{"formula": "ordered In0.5Ga0.5S", "case": "ultrathin sheet", "xc": "HSE06@PBE", "calculated band gap [eV]": 2.84}
{"formula": "HfZrTi2O8", "sg": "P2", "case": "1 + 1 superlattice", "xc": "GW (G0W0 from PBE)", "calculated band gap [eV]": 4.46}
{"formula": "Zr4CN3", "sg": "C2/m", "xc": "vdW-DF-cx", "calculated band gap [eV]": 0.00}
{"formula": "GaSbAl2N2As2", "sg": "P3m1", "case": "(1,1) superlattice", "xc": "PBE", "calculated band gap [eV]": 0.00}
{"formula": "ScInGaN3", "sg": "Cm", "xc": "PBEsol0", "calculated band gap [eV]": 3.23}
{"formula": "YSc2N3", "sg": "P-3m1", "xc": "HSE06", "remark": "doubtful: the step to a band edge, which was taken from another method's bands, may not hold here", "calculated band gap [eV]": 0.90}
{"formula": "SbAsS2I2", "sg": "Pmc21", "case": "(4,4) superlattice", "xc": "HSE06@PBE", "calculated band gap [eV]": 1.94}
{"formula": "BiSbSe2Te", "case": "ultrathin sheet, 180°-twisted bilayer, Se-on-Se stacking", "xc": "PBE+D3(BJ)", "calculated band gap [eV]": 0.75}